{"compound": "RuC3O3Br2", "space_group": "C2/m", "method": "r²SCAN+rVV10", "electron effective mass along b [m_e]": 3.1, "electron mass 8° off the a-axis [m_e]": 5.1, "effective electron mass at 8° to the ab-plane normal [m_e]": 14}
{"compound": "BaCrF₆Rb", "space_group": "Imma, orthorhombic", "method": "r²SCAN+U", "electron mass parallel to the a-axis [m_e]": 0.78, "effective mass of electrons along the crystallographic c axis [m_e]": 11, "electron effective mass along b [m_e]": 15}